Calculated properties

tetragonal ordered AgIn0.5Ga0.5S2 [I-4] was studied in HSE06, where its calculated lowest direct bandgap equals 1.86 eV and its calculated Eg^SOC equals 1.85 eV.
Within r2SCAN, orthorhombic PdPt4 [Immm] is found to have a ρ of 19.35 g/cm³, a decomposition energy ΔEd (compound minus competing phases) of 6 meV atom⁻¹, an energy of cohesion of 5.36 eV atom⁻¹ and a DOS at the Fermi level of 1.57 per eV per atom.
Substitutional Al in rhombohedral C60 polymer (carbon) [R-3m] was studied in the study of a defect (r²SCAN+rVV10, along one configuration coordinate), where its FWHM of the defect emission band at room temperature equals 0.15 eV.
Within r2SCAN, HfCu2 [I4/mmm] is found to have a ρ of 11.39 g/cm³, a decomposition energy ΔEd (compound minus competing phases) of 60 meV atom⁻¹, an energy of cohesion of 4.84 eV atom⁻¹ and a DOS at the Fermi level of 0.43 per eV per atom.
Within r2SCAN, the (010) surface of delta-FeAl3Si2 [Pbcn] (nonmagnetic calculation) is found to have a workfunction of 4.32 eV.
Within r2SCAN, tetragonal Cu2BeGeTe4 [I-4] is found to have a formation enthalpy of -0.20 eV atom⁻¹.
Within DD-r²SCANH with spin-orbit coupling, AgCuZnSiTe4 [I-4] is found to have a minimum direct energy gap less the fundamental gap with the dielectric-dependent hybrid DD-r²SCANH of 0.00 eV.
Within HSE06, tetragonal AgIn2AsTe2 [I-4m2] is found to have a calculated lowest direct bandgap of 0.51 eV.
The (10-10) surface of hexagonal Sc2InN [P6_3/mmc] was studied in r2SCAN, where its workfunction equals 3.49 eV.
Within HSE06, monoclinic AgCd8Sb15 [C2] is found to have a calculated VBM–CBM gap of 0.38 eV.
Within derived from HSE06, and from the study of self-trapping (r²SCAN, with the carrier's self-interaction removed), with any spin-orbit correction, Al2GeO5 [Pnnm] is found to have a calculated bandgap with any SOC correction, minus the depth of the hole polaron level of 3.04 eV.
The (110) surface of Co2CrAl [Fm-3m] was studied in r2SCAN, where its surface energy σ equals 2.63 J/m2.
BaGdO2 [R-3m] was studied in r2SCAN, where its maximum local magnetic moment equals 6.89 μ_B, its magnetisation μ0M equals 0.00 T, its magnitude of the spin polarization at the Fermi level equals 0.00 % and its E(lowest non-FM order) − E(FM) equals -8 meV per magnetic atom.
zircon-type gadolinium vanadate was studied in HSE06, where its calculated VBM–CBM gap equals 4.62 eV.
1T-silicon ditelluride [P-3m1] was studied in vdW-DF3-opt2, where its V/N equals 27.3 Å^3/atom.
monoclinic ThTa2O7 [C2/m] was studied in r2SCAN, where its V/N equals 12.5 Å^3/atom.
Within r2SCAN, Ti7WN8 [Fm-3m] is found to have a magnetic moment of 0.00 μB/atom.
Within PBEsol, the (11-20) surface of hexagonal Zr5CuBi3 [P6_3/mcm] is found to have a workfunction of 3.98 eV.
Within r2SCAN, the (112) surface of orthorhombic CaFe2SiC [Cmcm] is found to have a surface energy σ of 1.48 J/m2.
Cu at an interstitial site in tetragonal CdSb2 [I4_122] was studied in the study of a defect (r²SCAN+rVV10, against HSE06's band edges), where its formation energy of the defect with the Fermi level at mid-gap, under growth conditions that favour it equals 0.15 eV and its formation energy of the interstitial with the Fermi level at midgap, referenced to the pure element equals 0.15 eV.
The (011) surface of NiPdSn2 [P21/m] (slab: large) was studied in r2SCAN, where its meta-GGA (r2SCAN) adsorption energy for *F equals -0.654 eV.
orthorhombic potassium sodium hexafluorosilicate [Pnma] was studied in r²SCAN+rVV10, where its electron density-of-states effective mass equals 0.58 m0, its hole DOS mass equals 12.98 m0, its minimum energy separation to the next conduction band for states near the CBM equals 1.53 eV, its electron effective mass in the lightest direction equals 0.58 m0, its heaviest principal electron mass equals 0.59 m0 and its magnitude of the exchange splitting of the conduction band edge equals 0.00 eV.
CdGeI4 [C2/m] was studied in G0W0 with spin-orbit coupling, where its calculated VBM–CBM gap equals 2.93 eV.
tetragonal ordered CdSn0.5Ge0.5P2 [I-4] was studied in HSE06, where its calculated lowest direct bandgap equals 1.40 eV and its calculated Eg^SOC equals 1.39 eV.